Computed values

uncovered (110) face of molybdenum, Cl atom (in ClSi; bonded to Si) of reacted SiCl4 (split into ClSi (on Mo) and 3 × Cl (on Mo)), adsorption density 0.89 nm⁻² | PBEsol ΔSCF on r²SCAN+rVV10 geometries (remark: its lab check passed, but had no case like this; other products may be lower) | Cl 2p3/2 binding energy (referenced to the Fermi level, calibrated to one measured line) 198.88 eV
amorphous SiO2 with 4.1 OH per nm², Cl atom (in Cl5Si2; bonded to Si; one of 5 alike) of the adsorbed product of the step O-H* + Si2Cl6 → O-Si(SiCl3)Cl2* + HCl (SiCl3 = trichlorosilyl), coverage 0.69 per nm² | HSE06 ΔSCF on r²SCAN+rVV10 geometries (remark: its lab check passed, but had no case like this; one small patch, and a learned potential made the glass; the surface is metastable, as it has a lower form; the product may have lower forms) | Cl 2p3/2 core-level binding energy (CLBE, from the surface's pre-adsorption vacuum level, aligned to one measured peak) 205.84 eV
uncovered (0001) face of ruthenium, Cl atom (bonded to Ta, and to Ru of the surface; one of 2 alike) of intact adsorbed TaCl5, adsorption density 0.99 nm⁻² | PBEsol ΔSCF on r²SCAN+rVV10 geometries (remark: its lab check passed, but had no case like this) | Cl 2p3/2 binding energy (referenced to the Fermi level, calibrated to one measured line) 199.08 eV
HfO₂(1̄11) (monoclinic, hydroxylated, 2.3 terminal OH nm⁻² + 2.3 bridging OH nm⁻²), Cl atom (bonded to Hf of the surface; accepting an H bond from O) of reacted SiMe3Cl (split into C3H9Si (on O) and Cl (on Hf)), adsorption density 0.76 nm⁻² | PBEsol ΔSCF on r²SCAN+rVV10 geometries (remark: its lab check passed, but had no case like this; other products may be lower) | Cl 2p3/2 core-level binding energy (CLBE, from the surface's pre-adsorption vacuum level, aligned to one measured peak) 203.25 eV
bare (0001) face of beta-Si₃N₄, Cl atom (bonded to Si of the surface) of reacted SiMe3Cl (split into C3H8Si (on N and Si), H (on N) and Cl (on Si)), adsorption density 0.67 nm⁻² | PBEsol ΔSCF on r²SCAN+rVV10 geometries (remark: its lab check passed, but had no case like this; the surface is metastable, as it has a lower form; other products may be lower) | Cl 2p3/2 core-level binding energy (CLBE, from the surface's pre-adsorption vacuum level, aligned to one measured peak) 204.82 eV
clean (0001) face of Al₂O₃ in the alpha phase, Cl atom (in Cl3Si; bonded to Si; one of 2 alike) of reacted SiCl4 (split into Cl3Si (on Al and O) and Cl (on Al)), adsorption density 0.73 nm⁻² | HSE06 ΔSCF on r²SCAN+rVV10 geometries (remark: its lab check passed, but had no case like this; other products may be lower) | Cl 2p3/2 core-level binding energy (CLBE, from the surface's pre-adsorption vacuum level, aligned to one measured peak) 205.09 eV
Si(100)-(2×1), with one H on each dimer atom, Cl atom (in AlCl2; bonded to Al; one of 2 alike) of the adsorbed product of the step Si-H* + AlCl3 → Si-AlCl2* + HCl, coverage 0.85 per nm² | r²SCAN ΔSCF on r²SCAN+rVV10 geometries (remark: its lab check passed, but had no case like this; the product may have lower forms) | Cl 2p3/2 core-level binding energy (CLBE, from the surface's pre-adsorption vacuum level, aligned to one measured peak) 204.25 eV
bare RuAl(110), Cl atom (bonded to Al and 2 Ru of the surface; one of 2 alike) of reacted SiMe2Cl2 (split into C2H6Si (on Ru) and 2 × Cl (on Al and Ru)), coverage 1.00 per nm² | r²SCAN ΔSCF on r²SCAN+rVV10 geometries (remark: its lab check passed, but had no case like this; other products may be lower) | Cl 2p3/2 binding energy (referenced to the Fermi level, calibrated to one measured line) 198.83 eV
Ir(111)-(2×2) with 0.25 ML of O in fcc sites, Cl atom (in Cl3Si; bonded to Si; one of 2 alike) of reacted SiCl4 (split into Cl3Si (on Ir and O) and Cl (on Ir)), adsorption density 0.98 nm⁻² | RPBE ΔSCF on r²SCAN+rVV10 geometries (remark: its lab check passed, but had no case like this; other products may be lower) | Cl 2p3/2 binding energy (referenced to the Fermi level, calibrated to one measured line) 199.40 eV